According to HSE06 hybrid DFT, CoZn<sub>3</sub> (space group I4/mmm, #139) (remark: doubtful: a missing or small moment may come from starting with too little spin, or none) has a DOS within ~0.2 eV of E<sub>F</sub> of 0.359 states/eV per atom and an average Fermi velocity of 5.882 10⁵ m/s.